Simulation summary

PbCd₃S₄ [R3m] by DFT (PBE) => formation energy per atom -0.55 eV per atom
Ba3GeO4 [Pm-3m] by DFT (r2SCAN) (remark: doubtful: it includes the strain energy of another functional's geometry) => formation energy per atom -2.09 eV per atom
NiTi₂S₂Se₂ [C2/m] by r2SCAN+rVV10 (remark: doubtful: it includes the strain energy of another functional's geometry) => formation energy per atom -1.25 eV per atom
Ta₆PtPd [P4/mmm] by DFT (PBE) => formation energy per atom -0.19 eV per atom
Cd₂BVO₆ [R3] by rev-vdW-DF2 (remark: doubtful: it includes the strain energy of another functional's geometry) => formation energy per atom -1.91 eV per atom
ZrMoCN [P3m1] by DFT (PBE) => formation energy per atom -0.44 eV per atom
Hf₂CrMoN₄ [P4mm] by PET-OMat-S (machine-learned potential) (remark: not the ground state) => formation energy per atom -1.08 eV per atom
SnGeSi₁₀ [Cm] by DFT (PBEsol) (remark: doubtful: it includes the strain energy of another functional's geometry) => formation energy per atom 0.05 eV per atom
MoSeTe [Pm] by rev-vdW-DF2 => formation energy per atom -0.45 eV per atom
Ag₂In₂Si [Cm] by DFT-LDA (remark: doubtful: it includes the strain energy of another functional's geometry) => formation energy per atom 0.18 eV per atom
Co3Bi4O6F6 [P1] by PBE+U => formation energy per atom -2.03 eV per atom
Sn₃SeTe₂ [C2/m] by DFT (PBEsol) => formation energy per atom -0.36 eV per atom